Simulation summary

We ran r2SCAN meta-GGA on LuY15O24 (space group No. 5) and found that its mean Bader basin volume (Lu) is 12.5 Å³, its mean Bader basin volume (Y) is 12.9 Å³ and its mean Bader basin volume (O) is 16.2 Å³.